With r²SCAN+rVV10, we obtain for the HoRh (110)/tetragonal PbTiO₃ (100) interface (remark: this method failed a lab check: work of separation) a separation work of 1.91 J/m².
Calculations on amorphous La1O1.29N0.14 on AlGaAs2 with dielectric-dependent PBE0 (remark: a learned potential made the glass; this method failed its lab check) yield a theoretical gate dielectric bandgap of 3.918 eV.